Simulation summary

- trigonal O1 Tl2 in P-3m1: r2SCAN+rVV10 bulk modulus K 29 GPa
- cubic P3 Pd1 in Im-3: r2SCAN formation energy from the elements -0.29 eV/atom
- tetragonal Al1 O4 Ru1 in P-42<sub>1</sub>m: r2SCAN ρ 5.44 g/cm3, energy relative to competing phases -9 meV atom⁻¹, crystal binding energy relative to isolated atoms 5.53 eV/atom
- monoclinic F1 O3 V2 in Pc: r2SCAN+U ρ 4.53 g/cm3, energy relative to competing phases 28 meV atom⁻¹ [lab value: F1 O3 V2 (rutile, P42/mnm): density = 4.57 g/cm³ (X-ray density, X-ray cell)]